Calculated properties

When a (11-20)-oriented surface of CdZnTe2 (space group P3m1, #156) (t_film = 6.7 Å) is calculated with PBE+D3 (remark: doubtful: it includes the strain energy of another functional's geometry), the surface formation energy is 0.4 J m⁻².

When the (101) surface of MoNi (space group P4/mmm) (12.8 Å film) is calculated with DFT-PBEsol, the surface formation energy is 2.6 J m⁻².

We ran DFT-PBEsol on a (110)-oriented surface of aluminium arsenide (AlAs) (t_film = 6.1 Å) (remark: doubtful: it includes the strain energy of another functional's geometry) and found that its surface formation energy is 0.9 J m⁻².

We ran DFT-PBE on a (100)-oriented surface of MoRuGe2 (space group P2_1, #4) (t_film = 14.7 Å) (remark: doubtful: it includes the strain energy of another functional's geometry) and found that its surface formation energy is 2.0 J m⁻².

When a (10-10)-oriented surface of thallium monoselenide (TlSe) (space group P6_3/mmc, #194) (t_film = 17.9 Å) is calculated with DFT-PBE, the surface formation energy is 0.1 J m⁻².

We ran DFT-PBE on the (11-20) surface of HgCd (space group R-3m) (10.6 Å film) and found that its surface formation energy is 0.3 J m⁻².

We ran DFT-PBEsol on a (010)-oriented surface of In3PSb2 (space group Imm2, #44) (t_film = 13.4 Å) and found that its surface formation energy is 0.4 J m⁻².

We ran PET-OMat-S (machine-learned potential) on a (010)-oriented surface of TaNbP2 (space group Cm, #8) (t_film = 6.7 Å) and found that its surface formation energy is 2.6 J m⁻².

When a (100)-oriented surface of LaNi2Ge2 (space group I4/mmm, #139) (t_film = 4.2 Å) is calculated with PET-MAD-S 1.6 (machine-learned potential), the surface formation energy is 1.3 J m⁻².

When the (111) surface of Cs2GeI6 (space group Fm-3m) (6.5 Å film) is calculated with MACE-MPA-0+D3(BJ) (machine-learned potential), the surface formation energy is 0.1 J m⁻².

We ran CHGNet 0.3.0 (machine-learned potential) on a (11-20)-oriented surface of FeCoPt (space group P3m1, #156) (t_film = 5.3 Å) and found that its surface formation energy is 1.3 J m⁻².

We ran DFT (LDA) on a (001)-oriented surface of rocksalt tin(II) selenide (space group Fm-3m, #225) (t_film = 15.1 Å) (remark: doubtful: it includes the strain energy of another functional's geometry) and found that its surface formation energy is 0.3 J m⁻².

We ran DFT-PBEsol on a (110)-oriented surface of gallium(III) phosphide (GaP) (t_film = 15.4 Å) and found that its surface formation energy is 0.9 J m⁻². When it is measured, the surface energy is 0.94 J/m² ((110) face, fracture energy, fracture experiments).

When the (110) surface of rock-salt ZrN (space group Fm-3m) (4.8 Å film) is calculated with DFT-PBE (remark: doubtful: it includes the strain energy of another functional's geometry), the surface formation energy is 2.7 J m⁻².

When a (110)-oriented surface of zircon-type lutetium orthophosphate (t_film = 7.2 Å) is calculated with PET-OMat-S (machine-learned potential), the surface formation energy is 0.9 J m⁻².

When a (110)-oriented surface of L10 PdNi (space group P4/mmm, #123) (t_film = 3.8 Å) is calculated with DFT (r2SCAN) (remark: doubtful: it includes the strain energy of another functional's geometry), the surface formation energy is 1.9 J m⁻².

When a (100)-oriented surface of MgBi2O6 (space group P4_2/mnm, #136) (t_film = 7.3 Å) is calculated with DFT (r2SCAN), the surface formation energy is 1.1 J m⁻².

We ran MACE-MPA-0 (machine-learned potential) on a (110)-oriented surface of Na4H3F (space group P4/mmm, #123) (t_film = 7.2 Å) and found that its surface formation energy is 0.3 J m⁻².

When the (101) surface of rutile GeO2 (space group P42/mnm) (4.8 Å film) is calculated with rigid-ion Morse (force field), the surface formation energy is 2.0 J m⁻².

We ran PBE+D3 on a (0001)-oriented surface of dhcp aluminium (t_film = 11.6 Å) and found that its surface formation energy is 1.1 J m⁻². In the lab, Al (Fm-3m) shows a mean surface energy of 1.08 J/m² (solid at melting point).

We ran PBEsol+D3 on a (100)-oriented surface of beta-NaFeO2-type magnesium silicon nitride (t_film = 7.9 Å) (remark: doubtful: it includes the strain energy of another functional's geometry) and found that its surface formation energy is 2.4 J m⁻².

When a (11-20)-oriented surface of FeCoNi (space group P3m1, #156) (t_film = 6.1 Å) is calculated with EAM (force field), the surface formation energy is 2.0 J m⁻².

When a (0001)-oriented surface of WRh3 (space group P6_3/mmc, #194) (t_film = 10.8 Å) is calculated with MACE-MPA-0 (machine-learned potential), the surface formation energy is 2.2 J m⁻².

We ran DFT-PBEsol on a (100)-oriented surface of TaNbAsP (space group Imm2, #44) (t_film = 5.0 Å) and found that its surface formation energy is 2.7 J m⁻².